DFT results

Cu substituting for Co at the coincidence interface of Si-terminated CoSi2(111) with N-terminated WC-type TaN(0001), solute in place of Co, 1.9 Å away from the interface plane, areal density one solute per 0.86 nm², 7:12 cell matching, rotation angle 10.9°, TaN in-plane strains of -2.2% and -2.2% / r2SCAN (remark: not checked against measurements; an idealized interface, with no sites tried inside the TaN; a lower structure may exist; the clean interface may be only metastable) / segregation energy relative to a substitutional site in bulk CoSi2 (negative = favorable segregation) -0.12 eV
C1 (CaF2-type) CoSi2 with Ag substituted on Si sites at the Σ11 (113)[1-10] symmetric tilt grain boundary, on the Si site under the strongest compression, 1 solute/0.94 nm² / r2SCAN (remark: not checked against measurements) / segregation energy relative to a substitutional site in bulk CoSi2 (negative = favorable segregation) -0.82 eV
substitution of Si by Co at the coincidence interface formed by the Si-terminated (111) surface of CoSi2 and the (0001) surface of Ru, substituting for Si 3.4 Å from the interface plane, one antisite atom per 0.86 nm², matched at 7:13 surface cells, rotated by 5.2°, Ru strained by 2% and 2% / r2SCAN (remark: not checked against measurements; an idealized interface, with no sites tried inside the Ru; the antisite atom relaxes over 1 Å off that site) / segregation energy relative to a substitutional site in bulk CoSi2 (negative = favorable segregation) 1.06 eV
C on an interfacial Si site (coincidence interface, Si-terminated CoSi2(111) / β-Si3N4(0001)), solute in place of Si, 2.3 Å away from the interface plane, areal density one solute per 0.49 nm², 4:1 cell matching, rotation angle 0°, Si3N4 in-plane strains of -1.2% and -1.2% / r2SCAN (remark: not checked against measurements; an idealized interface, with no sites tried inside the Si3N4) / segregation energy relative to a substitutional site in bulk CoSi2 (negative = favorable segregation) -0.88 eV